crystal & theory & remark & adsorption energy (negative if bound) [eV] & formation energy (against CH4(g), NH3(g) and H2(g)) [eV] \\
\hline
N(CH$_3$)$_3$ adsorbed on the Rh (111) facet & r2SCAN+rVV10//rev-vdW-DF2 & the same calculation in rev-vdW-DF2 missed its lab check; the slab's lower magnetic state isn't used & -1.60 & 1.36 \\